Simulation summary

## Rh(CH2CHCH2)3 + 27/8 (CH3)3CNH2 → Rh + 21/4 CH3CH2CH3 + 27/8 CH2CNH (solid Rh, all other species gaseous)
optB88-vdW//rev-vdW-DF2 results
remark: this method missed its lab check, putting depositions too far uphill
reaction energy (electronic): 2.15 eV
reaction Gibbs energy at 200 °C with all gaseous species at partial pressures of 1 bar: -1.92 eV
reaction Gibbs energy at 300 °C with all gaseous species at partial pressures of 1 bar: -2.68 eV
reaction Gibbs energy at 400 °C with all gaseous species at partial pressures of 1 bar: -3.43 eV

## reaction Ru(acac)2(CO)2(g) + 1/9 (CH3)3CNH2(g) → Ru(s) + Hacac(g) + 16/9 CH3CCH(g) + 2 CO2(g) + 1/9 HCN(g), Hacac: acetylacetone (enol), acac: acetylacetonate
rev-vdW-DF2 results
remark: this method missed its lab check, putting depositions too far uphill
reaction energy (electronic): 3.52 eV
reaction Gibbs energy at 200 °C with all gaseous species at partial pressures of 1 bar: 0.39 eV
reaction Gibbs energy at 300 °C with all gaseous species at partial pressures of 1 bar: -0.19 eV
reaction Gibbs energy at 400 °C with all gaseous species at partial pressures of 1 bar: -0.78 eV

## overall reaction Ni(CO)4(g) + (2/3) Si3H8(g) = NiSi2(s) + 4 CO(g) + (8/3) H2(g)
rev-vdW-DF2 results
remark: this method missed its lab check, putting depositions too far uphill
reaction energy (electronic): 1.30 eV
reaction Gibbs energy at 200 °C with all gaseous species at partial pressures of 1 bar: -1.82 eV
reaction Gibbs energy at 300 °C with all gaseous species at partial pressures of 1 bar: -2.41 eV
reaction Gibbs energy at 400 °C with all gaseous species at partial pressures of 1 bar: -2.99 eV

## reaction MoH2(EtCp)2(g) + 2 (CH3)2NNH2(g) → Mo(s) + 2 CH3NCH2(g) + 6 C2H4(g) + 2 HCN(g)
optB88-vdW//rev-vdW-DF2 results
remark: this method missed its lab check, putting depositions too far uphill
reaction energy (electronic): 5.49 eV
reaction Gibbs energy at 200 °C with all gaseous species at partial pressures of 1 bar: -0.85 eV
reaction Gibbs energy at 300 °C with all gaseous species at partial pressures of 1 bar: -2.04 eV
reaction Gibbs energy at 400 °C with all gaseous species at partial pressures of 1 bar: -3.23 eV

## the reaction [RuCl2(CO)3]2(g) + 5 SiH4(g) → Ru2Si3(s) + 2 SiCl2(g) + 6 CO(g) + 10 H2(g)
RPBE//rev-vdW-DF2 results
remark: this method missed its lab check, putting depositions too far uphill
reaction energy (electronic): 2.13 eV
reaction Gibbs energy at 200 °C with all gaseous species at partial pressures of 1 bar: -6.12 eV
reaction Gibbs energy at 300 °C with all gaseous species at partial pressures of 1 bar: -7.67 eV
reaction Gibbs energy at 400 °C with all gaseous species at partial pressures of 1 bar: -9.23 eV

## reaction Ir(C2H4)2(acac)(g) + 1/2 chd(g) → Ir(s) + Hacac(g) + 1/2 C6H6(g) + 2 C2H4(g), Hacac: acetylacetone (enol), acac: acetylacetonate, chd: 1,3-cyclohexadiene
rev-vdW-DF2 results
remark: this method missed its lab check, putting depositions too far uphill
reaction energy (electronic): -0.60 eV
reaction Gibbs energy at 200 °C with all gaseous species at partial pressures of 1 bar: -2.27 eV
reaction Gibbs energy at 300 °C with all gaseous species at partial pressures of 1 bar: -2.59 eV
reaction Gibbs energy at 400 °C with all gaseous species at partial pressures of 1 bar: -2.90 eV